Simulation summary

Compound, System, Theory, Remark, Thermochemical threshold energy at 0 K [eV]
the gas-phase dissociative electron attachment e⁻ + ZnMe(OCH2CF3) → ZnMe⁻ + OCH2CF3, -, r2SCAN-D4//ωB97X-D3(BJ), not checked against measurements, 3.09
the gas-phase dissociative ionization e⁻ + TaO2(OH) → TaO(OH) + O⁺ + 2 e⁻, -, CCSD(T)//ωB97X-D3(BJ), not checked against measurements, 20.09
reaction NbF5(CO)(g) + e⁻ → NbF4(CO)⁺(g) + F⁻(g) + e⁻, -, ωB97M-V//ωB97X-D3(BJ), not checked against measurements, 9.75
gas-phase dissociative ionization e⁻ + ZnCl2(PMe3) → ZnCl(PMe3)⁺ + Cl + 2 e⁻, -, B2GP-PLYP-D3(BJ)//ωB97X-D3(BJ), not checked against measurements, 9.89
the gas-phase dissociative ionization e⁻ + AlCl2(hfac) → AlCl(hfac)⁺ + Cl + 2 e⁻, hfac: hexafluoroacetylacetonato, PBE0-D3(BJ)//ωB97X-D3(BJ), not checked against measurements, 11.81
"dissociative electron ionisation of an isolated BFI2 molecule into BI2⁺, atomic fluorine and 2 outgoing electrons", -, r2SCAN-D4//ωB97X-D3(BJ), not checked against measurements, 13.64
gas-phase ion-pair formation e⁻ + AsH(tBu) → AsH⁻ + tBu⁺ + e⁻, -, ωB97M-V//ωB97X-D3(BJ), not checked against measurements, 7.79
gas-phase dissociative electron attachment e⁻ + GeEt3Cl → GeEt3 + Cl⁻, -, PBE0-D3(BJ)//ωB97X-D3(BJ), not checked against measurements, 0.96